We ran DFT (r2SCAN) on orthorhombic Lu-Ni-Sn compound Lu6Ni2Sn (space group Immm, no. 71) and found that its Fermi-level DOS projected onto Lu 5d orbitals (per eV per Lu atom) is 0.69, its Fermi-level DOS projected onto Lu 4f orbitals (per eV per Lu atom) is 0.002, its Fermi-level DOS projected onto Ni 3d orbitals (per eV per Ni atom) is 0.27, its Fermi-level DOS projected onto Sn 5s orbitals (per eV per Sn atom) is 0.025 and its Fermi-level DOS projected onto Sn 5p orbitals (per eV per Sn atom) is 0.16. We ran DFT (r2SCAN) on La2NiPt6B (space group R-3m) and found that its Fermi-level DOS projected onto La 5d orbitals (per eV per La atom) is 0.26, its Fermi-level DOS projected onto La 4f orbitals (per eV per La atom) is 0.035, its Fermi-level DOS projected onto Ni 3d orbitals (per eV per Ni atom) is 0.77, its Fermi-level DOS projected onto Pt 5d orbitals (per eV per Pt atom) is 0.23 and its Fermi-level DOS projected onto B 2p orbitals (per eV per B atom) is 0.30. When orthorhombic Ru-Pd-Al compound Ru3PdAl4 (space group Pmmm, no. 47) is calculated with DFT (r2SCAN), the reflectance at a wavelength of 450 nm is 45 %, the reflectance at a wavelength of 550 nm is 43 %, the reflectance at a wavelength of 633 nm is 42 % and the reflectance at a wavelength of 650 nm is 41 %. When LuCrB4 (space group Pbam) is calculated with DFT (r2SCAN), the n(Lu 5d) per atom summed over filled states is 2.1, the mean energy of the filled lutetium 5d states measured from the Fermi level is -4.39 eV, the n(Lu 4f) per atom summed over filled states is 14, the mean energy of the filled lutetium 4f states measured from the Fermi level is -4.37 eV, the n(Cr 3d) per atom summed over filled states is 5.0 and the mean energy of the filled chromium 3d states measured from the Fermi level is -2.70 eV. When Sc2CrCo3 (space group P63/mmc) is calculated with DFT (r2SCAN), the real part of the dielectric function at 633 nm is -2.5 and the imaginary part of the dielectric function at 633 nm is 25. When trigonal Mg(NO3)2 (space group P-3m1, no. 164) is calculated with r2SCAN+rVV10, the E_above_hull is 79 meV per atom, the crystal binding energy relative to isolated atoms is 4.08 eV per atom and the mass per unit volume is 2.25 g/cm³. As measured, Mg(NO3)2 (cubic, Pa-3) has a density of 2.3 g/cm³ (approximate). We ran DFT (r2SCAN) on tetragonal Mg-Sn compound Mg8Sn (space group I4/mmm, no. 139) and found that its reflectance at a wavelength of 450 nm is 86 %, its reflectance at a wavelength of 550 nm is 85 %, its reflectance at a wavelength of 633 nm is 84 % and its reflectance at a wavelength of 650 nm is 85 %. When orthorhombic vanadium manganese silicide (V12MnSi3) (space group Pmmm, no. 47) is calculated with DFT (r2SCAN), the μ_Mn is -2.00 μ_B. We ran DFT (r2SCAN) on tetragonal Ta-Mo-Ir compound TaMoIr6 (space group P4/mmm, no. 123) and found that its DOS at the Fermi level is 0.48 per eV per atom. When tetragonal La2IrCuAs2O2 (space group P-4m2, no. 115) is calculated with DFT (r2SCAN), the formation energy from the elements is -1.96 eV per atom. We ran r2SCAN+rVV10 on monoclinic InSCl (space group P21/c, no. 14) and found that its stiffness matrix element C11 is 25.3 GPa, its stiffness matrix element C12 is 16.3 GPa, its stiffness matrix element C13 is 13.3 GPa, its stiffness matrix element C22 is 100 GPa, its stiffness matrix element C23 is 25.1 GPa and its stiffness matrix element C33 is 58.9 GPa. We ran r2SCAN+U on tetragonal sodium chromium thorium oxide (NaCr2ThO8) (space group I-4m2, no. 119) and found that its formation energy from the elements is -2.44 eV per atom.